Simulation summary

[r2SCAN] PtPd8Nb2 (C2/m, No. 12): N_4d(EF) of Nb in states/(eV·Nb atom) = 1.12, N_4d(EF) of Pd in states/(eV·Pd atom) = 0.37, N_5d(EF) of Pt in states/(eV·Pt atom) = 0.42
[r2SCAN] Ti4MnN5 (I4/m, No. 87): N_3d(EF) of Mn in states/(eV·Mn atom) = 0.46, N_3d(EF) of Ti in states/(eV·Ti atom) = 0.65, N_2p(EF) of N in states/(eV·N atom) = 0.11
[r2SCAN] CuRhSr6 (P-31c, No. 163): N_4d(EF) of Sr in states/(eV·Sr atom) = 0.65, N_4d(EF) of Rh in states/(eV·Rh atom) = 0.12, N_3d(EF) of Cu in states/(eV·Cu atom) = 0.031
[r²SCAN+rVV10] Ca2Sb3 (Pnna, No. 52): N_3d(EF) of Ca in states/(eV·Ca atom) = 0.092, N_5s(EF) of Sb in states/(eV·Sb atom) = 0.030, N_5p(EF) of Sb in states/(eV·Sb atom) = 0.22